- the aqueous cleavage of the Si-O bond of SiF3-OSiH3 (a cluster model of SiO2) by H3PO4, 3 further explicit waters, etchant at 1 mol/L, associative path: ωB97M-V/SMD//B3LYP-D4 (remark: this method missed its lab check) Gibbs energy of the product complex relative to the separated reactants (25 °C) 25.7 kJ/mol
- gas-phase dissociative ionization e⁻ + MoCpCl(CO) → MoCp(CO) + Cl⁺ + 2 e⁻: CCSD(T)//ωB97X-D3(BJ) (remark: not checked against measurements; some of this molecule's thresholds have a large triples correction; a ground state's spin is unsure) thermochemical threshold energy at 0 K 17.36 eV